Calculated properties

Within r²SCAN, a (116) slab of MnPd<sub>7</sub>As<sub>2</sub> (I4/mmm) is found to have a surface energy γ of 1.16 J m-2.

Within GGA-PBEsol, a (110) slab of Heusler MgNi<sub>2</sub>In (spin polarisation off) is found to have a surface energy γ of 1.30 J m-2.